DFT results

With GGA-PBEsol, we obtain for the band of the bend of CH bonded to two C and Ru (mixed with the C-C stretch of CH bonded to two C and Ru; the 2nd highest in wavenumber of 5 such; 2 modes per cell) at the reacting site after the step O-H* + Ru(EtCp)2 → O-Ru(EtCp)* + EtCpH on OH-terminated α-Al2O3(0001) with 15.3 bridging OH nm⁻² (computational cell 1.4 nm² in area) (remark: not checked against measurements; the product may have lower forms) an infrared intensity per cell for polarization perpendicular to the surface of 1.9 km/mol.

With r2SCAN+rVV10//rev-vdW-DF2, we obtain for SiH3CH2CHCH2* → SiH2CH2CHCH2* + H* on the Ni/Si-terminated NiSi(010) surface (lattice parameters b < a < c) (remark: not checked against measurements) a reaction energy E_rxn, non-interacting separate adsorbates of -0.43 eV.